Calculated properties

rutile germanium dioxide in P4_2/mnm, defect pair of As incorporated on the Ge sublattice and the H interstitial, charge 0, C1 symmetry / RPBE at r²SCAN's lattice / bond length H-O (at the defect): 0.991 Å / distance H···O (to the nearest acceptor that the defect's H faces): 1.858 Å